Calculated properties

Task: estimate the r²SCAN (Freysoldt) result for 3-fold VO beside both dopants in (La, Mg) co-doped polar HfO2 with Δμ(O) = −2 eV (remark: Fermi level 2 eV below the conduction edge).
Answer: formation energy (E_form) 1.05 eV

Q: What does r²SCAN (Freysoldt) give for the defect cluster of two Ti impurities and one adjacent vacancy (CN = 4 vacant site) in ZrO2 with Δμ(O) = −2.45 eV (remark: Fermi level 2 eV below the conduction edge)?
A: The formation energy (E_form) is 2.42 eV.